Computed values

(110)-oriented monoclinic CuIn3 surface (P2_1/m, monoclinic), 7.1 Å thick layer by GGA-PBEsol => work function 3.99 eV
(010)-oriented orthorhombic Pt5Al surface (Cmmm, orthorhombic), 17.5 Å thick layer by BEEF-vdW => work function 5.64 eV
(100)-oriented tetragonal LaIrPtSi2 surface (P4/nmm, tetragonal), 6.3 Å thick layer by mBEEF => work function 4.10 eV
Mg2Eu, (10-10) surface slab, roughly 11 Å in thickness, outermost Eu sites occupied by Y by HSE => work function 3.30 eV